DFT results

DFT (PBEsol) gives MgS (P6₃mc, hexagonal) (-2.25% biaxial strain in the (11-20) plane) a strain normal to the (11-20) plane of 2.670 %. DFT (PBE) gives V₂Al₉Pb₃ (P3̄m1, trigonal) a lattice constant a of 5.695 Å and a lattice constant c of 10.53 Å. TPSS predicts that ordered In₀.₅Al₀.₅Sb (P4̄m2, tetragonal) (-2.25% biaxial strain in the (001) plane, other dimensions held) has a calculated smallest direct gap of 0.822 eV. PBE+D3(BJ) predicts that tetragonal K₂TeBr₆ has a mean electron effective mass of 0.62 m_e. HSE03 gives cubic perovskite BaTiO₃ (+3% uniaxial strain along [111]) a calculated smallest direct gap of 2.877 eV. As measured, unstrained BaTiO3 (Pm-3m) has a band gap of 3.41 eV (thermal gap from high-temperature equilibrium conductivity (above 600 C), conductivity minimum vs PO2). SevenNet-l3i5 (machine-learned potential) predicts that NbSF₂ (P4/mmm, tetragonal) (-1.5% biaxial strain in the (001) plane) has a volume of 19.8 Å³/atom. MACE-MPA-0 (machine-learned potential) gives BaSrRu₂O₆ (Amm2, orthorhombic) (+1.2% biaxial strain in the (001) plane) a volume of 13.4 Å³/atom. DFT (PBEsol) predicts that In₃Al₂P₄Sb (Cm, monoclinic) has a lowest optical phonon at the zone centre (negative if imaginary) of 55.46 cm⁻¹.